DFT results

At the r²SCAN+rVV10 on r²SCAN geometries level, the recoil ejection of SiF3 from the surface of Si(111), with one H on each top Si atom, then modified (added HF: 5.2 per nm²) (kick along the outward normal to the group SiF3 as a whole, which has 1 Si-Si bond to the surface and whose Si lies 1.13 Å below the highest atom, 1.15 nm² cell at 0 K) (remark: the same calculation in r2SCAN missed its lab check on differences between elements' cohesive energies) shows a ΔE for removal of neutral SiF3 to infinity (all atoms frozen) of 3.54 eV.